{"compound": "polar orthorhombic (Pca21) HfO2 with Ti on 18.8% of the cation sites", "system": "stress-free, one quasi-random Hf26Ti6O64 cell, uniform polarization reversal with oxygen crossing the cation planes, through Pbcm", "method": "r2SCAN meta-GGA", "remark": "not checked against measurements", "switching barrier [meV per formula unit]": 134.7, "energy of the reversed state relative to the start, with the dopants left in place [meV per formula unit]": -1.6, "spontaneous polarization (half the charge switched along c) [μC/cm²]": 75.2}
{"compound": "polar orthorhombic (Pca21) HfO2 with Ce on 6.25% of the cation sites", "system": "(111) film at 0% biaxial strain, one quasi-random Hf30Ce2O64 cell, uniform polarization reversal with oxygen crossing the cation planes, through Pbcm", "method": "DFT-LDA", "remark": "not checked against measurements", "switching barrier [meV per formula unit]": 165.4, "energy of the reversed state relative to the start, with the dopants left in place [meV per formula unit]": -0.1, "spontaneous polarization (half the charge switched along c) [μC/cm²]": 69.1}
{"compound": "Pca21-phase HfO2 in which Ce fills adjacent cation planes normal to a in turn, on 12.5% of the cation sites", "system": "stress-free, Hf28Ce4O64 cell, uniform polarization reversal with the polar and spacer layers swapping roles", "method": "HSE06 on r²SCAN+rVV10 geometries", "remark": "not checked against measurements; may be too low, as this method's own top may lie elsewhere; another path to the same state is lower", "switching barrier [meV per formula unit]": 38.0}
{"compound": "polar orthorhombic (Pca21) Hf0.5Zr0.5O2 with Cr on 6.25% of the cation sites and compensating vacancies on 1.56% of the O sites", "system": "stress-free, one quasi-random Hf15Zr15Cr2O63 cell, lowest unconstrained path found for polarization reversal in 32 formula units", "method": "r²SCAN+rVV10", "remark": "not checked against measurements; the saddle is unconfirmed", "switching barrier [meV per formula unit]": 40.1}
{"compound": "polar orthorhombic (Pca21) Hf0.5Zr0.5O2 with Zn on 3.12% of the cation sites and compensating vacancies on 1.56% of the O sites", "system": "stress-free, one quasi-random Zr16Hf15ZnO63 cell, uniform polarization reversal through the tetragonal structure", "method": "DFT-LDA", "remark": "not checked against measurements", "switching barrier [meV per formula unit]": 40.5, "energy of the reversed state relative to the start, with the dopants left in place [meV per formula unit]": 9.2, "spontaneous polarization (half the charge switched along c) [μC/cm²]": 52.0}
{"compound": "polar orthorhombic (Pca21) ZrO2 with La on 6.25% of the cation sites and Ta on 6.25% of the cation sites", "system": "stress-free, one quasi-random Zr28La2Ta2O64 cell, uniform polarization reversal with oxygen crossing the cation planes, through Pbcm", "method": "DFT-LDA", "remark": "not checked against measurements", "switching barrier [meV per formula unit]": 121.0, "energy of the reversed state relative to the start, with the dopants left in place [meV per formula unit]": -0.2, "spontaneous polarization (half the charge switched along c) [μC/cm²]": 67.1}
{"compound": "polar orthorhombic HfO2 (space group Pca2₁)", "system": "(001) film at 0% biaxial strain, uniform polarization reversal through the tetragonal structure", "method": "r²SCAN+rVV10", "remark": "not checked against measurements", "switching barrier [meV per formula unit]": 88.6, "spontaneous polarization (half the charge switched along c) [μC/cm²]": 54.0}
{"compound": "polar orthorhombic (Pca21) HfO2 with Er on 6.25% of the cation sites and compensating vacancies on 1.56% of the O sites", "system": "stress-free, one quasi-random Hf30Er2O63 cell, uniform polarization reversal with oxygen crossing the cation planes, through Pbcm", "method": "r²SCAN+rVV10", "remark": "not checked against measurements", "switching barrier [meV per formula unit]": 164.9, "energy of the reversed state relative to the start, with the dopants left in place [meV per formula unit]": 2.9, "spontaneous polarization (half the charge switched along c) [μC/cm²]": 67.2}